Formula, Space group, Case, Theory, Remark, ²⁵Mg NQCC [MHz], ∫(ρ↑ − ρ↓) dV over the atom's Voronoi cell [electrons]
B1 MgO, -, "(F_O–Sc_Mg) defect complex, charge 0, spin 1, about Cs symmetry, nucleus: Mg with 5 O at 2.03 to 2.14 Å, 2.93 Å from the atom with the most spin, mean of 2 alike", PBEsol on HSE06 geometries, the ground state is unsure; not a gapped ground state in this method, -2.07, 0.150
h-BN, P63/mmc, "Mg on B's site next to O on N's site, at the measured lattice, charge -1, spin 1/2, about Cs symmetry, nucleus: Mg with 3 N at 1.92 to 2.29 Å and 1 O at 2.01 Å, part of the defect, 2.39 Å from the atom with the most spin", PBEsol on HSE06 geometries, -, 15.1, 0.153
wurtzite AlN, -, "(Mg_Al–V_N) defect complex, charge -1, spin 1/2, about Cs symmetry, nucleus: Mg with 3 N at 2.03 to 2.07 Å, part of the defect, 3.0 Å from the atom with the most spin", DD-PBE0 on HSE06 geometries, -, 10.1, 0.060
4H-SiC, P63mc, "Mg on Si's site next to P on Si's site, 4H polytype, charge 0, spin 1/2, on the quasi-cubic site of Si and the quasi-cubic site of Si, about C1 symmetry, nucleus: Mg with 4 C at 2.06 to 2.19 Å, part of the defect, 2.19 Å from the atom with the most spin", r2SCAN on HSE06 geometries, -, 15.3, 0.048
alpha-Al2O3, -, "(Mg_Al–N_O) defect complex, charge -1, spin 1/2, about C1 symmetry, nucleus: Mg with 5 O at 1.93 to 2.12 Å and 1 N at 2.18 Å, part of the defect, 2.18 Å from the atom with the most spin", PBEsol on HSE06 geometries, -, 4.08, 0.023
baddeleyite (ZrO2), -, "(Mg_Zr–Si_Zr) defect complex, charge -1, spin 1/2, about C1 symmetry, nucleus: Mg with 7 O at 2.04 to 2.42 Å, part of the defect, 4.79 Å from the atom with the most spin", DD-PBE0 on HSE06 geometries, this charge is never the stable one, 4.72, 0.001
alpha-quartz GeO2, "P3121, trigonal", "Mg_Ge, charge +2, spin 2, about C1 symmetry, nucleus: Mg with 5 O at 2.00 to 2.24 Å, part of the defect, 3.42 Å from the atom with the most spin", PBEsol on HSE06 geometries, "a lower, rearranged state exists; the ground state is unsure; another electronic state than HSE06's", -11.9, -0.008
β-Ga2O3, "C2/m, monoclinic", "(Mg_Ga–Sn_Ga) defect complex, charge +1, spin 1/2, on the Ga site with 6 O at a mean 2.00 Å and the Ga site with 6 O at a mean 2.00 Å, about C1 symmetry, nucleus: Mg with 6 O at 1.98 to 2.12 Å, part of the defect, 2.12 Å from the atom with the most spin", r2SCAN on HSE06 geometries, -, 6.85, -0.004
beta-Si3N4, -, "(B_Si–Mg_Si) defect complex, charge 0, spin 1/2, about C1 symmetry, nucleus: Mg with 4 N at 1.90 to 2.06 Å, part of the defect, 2.06 Å from the atom with the most spin", DD-PBE0 on HSE06 geometries, -, 17.3, 0.003
HfO2, Pca21, "Mg on Hf's site next to N on O's site, charge +2, spin 1/2, on the O site with 3 Hf at a mean 2.10 Å, about C1 symmetry, nucleus: Mg with 6 O at 1.93 to 2.36 Å and 1 N at 2.29 Å, part of the defect, 2.29 Å from the atom with the most spin", PBEsol on HSE06 geometries, the electron may be partly the host's own, 12.2, 0.007